First-principles data

r2SCAN+rVV10 gives AuIn₂Bi (space group P-3m1, No. 164) a bulk elastic modulus of 67 GPa.
DFT-r2SCAN gives Ba₂HfNb₄O₉ (space group P4/mmm, No. 123) a net spin moment of 0.00 μ_B/atom.